Simulation summary

Q: What does r2SCAN+rVV10 give for Ca4Al6O13(100) [I-43m] on top of SrTiO3(100) [Pm-3m]?
A: The ideal work of separation (W_sep) is 1.49 J/m², the shortest interatomic distance across the interface is 1.79 angstrom and the potential step due to the interface dipole is -1.06 eV.

Q: What does r2SCAN+rVV10 give for Mg(0001) [P6_3/mmc] on top of PmPo(100) [Fm-3m]?
A: The ideal work of separation (W_sep) is 0.682 J/m², the shortest interatomic distance across the interface is 3.11 angstrom and the contact potential difference Φ(Mg) − Φ(PmPo) is 0.603 eV.

Q: What does r2SCAN+rVV10 give for Ta2AlC(0001) [P6_3/mmc] on top of Ti(10-11) [P6_3/mmc], lattice match 3?
A: The ideal work of separation (W_sep) is 5.30 J/m², the shortest interatomic distance across the interface is 2.79 angstrom and the contact potential difference Φ(Ta2AlC) − Φ(Ti) is 1.19 eV.

Q: What does r2SCAN+rVV10 give for HfC(100) [Fm-3m] on top of BaTiO3(100) [Amm2] (remark: this method failed a lab check: work of separation)?
A: The ideal work of separation (W_sep) is 1.42 J/m².

Q: What does r2SCAN+rVV10 give for Sb2Te3(0001) [R-3m] on top of PrCuS2(001) [P2_1/c]?
A: The ideal work of separation (W_sep) is 0.311 J/m², the shortest interatomic distance across the interface is 3.09 angstrom and the potential step due to the interface dipole is -0.157 eV.

Task: estimate the r2SCAN+rVV10 result for TaIr3(110) [Pm-3m] on top of PtP2(100) [Pa-3], lattice match 3 (remark: this method failed a lab check: work of separation).
Answer: ideal work of separation (W_sep) 3.83 J/m²

Q: What does r2SCAN+rVV10 give for P63/mmc Pm(0001) on I4/mmm Pr2O2Te(101), fit 2 (remark: this method failed a lab check: work of separation)?
A: The ideal work of separation (W_sep) is 1.40 J/m².

Task: estimate the r2SCAN+rVV10 result for NdSe(100) [Fm-3m] on top of LaRh(010) [Cmcm].
Answer: ideal work of separation (W_sep) 0.949 J/m², shortest interatomic distance across the interface 2.58 angstrom and contact potential difference Φ(NdSe) − Φ(LaRh) -0.292 eV

Task: estimate the r2SCAN+rVV10 result for Ti3SiC2(0001) [P6_3/mmc] on top of Ti2AlC(0001) [P6_3/mmc].
Answer: ideal work of separation (W_sep) 6.54 J/m², shortest interatomic distance across the interface 2.69 angstrom and contact potential difference Φ(Ti3SiC2) − Φ(Ti2AlC) 0.759 eV

Task: estimate the r2SCAN+rVV10 result for Fddd TiSi2(111) on P21/m In6S7(001) (remark: this method failed a lab check: work of separation).
Answer: ideal work of separation (W_sep) 0.873 J/m²

Task: estimate the r2SCAN+rVV10 result for CoF2(110) [P4_2/mnm] on top of Ag3PS4(100) [Pmn2_1].
Answer: ideal work of separation (W_sep) 0.706 J/m², shortest interatomic distance across the interface 2.37 angstrom and potential step due to the interface dipole 0.839 eV

Q: What does r2SCAN+rVV10 give for Tl2O(0001) [R-3m] on top of BaAl2O4(0001) [P6_322]?
A: The ideal work of separation (W_sep) is 0.517 J/m², the shortest interatomic distance across the interface is 2.60 angstrom and the potential step due to the interface dipole is 0.111 eV.

Q: What does r2SCAN+rVV10 give for R-3m AgScO2(01-12) on Pnnm RuAs2(101)?
A: The ideal work of separation (W_sep) is 1.33 J/m², the shortest interatomic distance across the interface is 1.92 angstrom and the potential step due to the interface dipole is -0.821 eV.

Task: estimate the r2SCAN+rVV10 result for TiSi2(111) [Fddd] on top of SnO2(100) [P4_2/mnm], lattice match 2 (remark: this method failed a lab check: work of separation).
Answer: ideal work of separation (W_sep) 2.37 J/m²

Q: What does r2SCAN+rVV10 give for BiTaO4(010) [Pnna] on top of TiO2(101) [I4_1/amd]?
A: The ideal work of separation (W_sep) is 0.335 J/m², the shortest interatomic distance across the interface is 2.60 angstrom and the potential step due to the interface dipole is -0.185 eV.

Task: estimate the r2SCAN+rVV10 result for TiO2(101) (anatase structure) with a Sn(100) overlayer (remark: this method failed a lab check: a work of adhesion's change between two substrates).
Answer: separation work 0.440 J/m², adhesion work (no more than twice the surface energy of the metal) 0.442 J/m² and Young contact angle θ_Y 105 degrees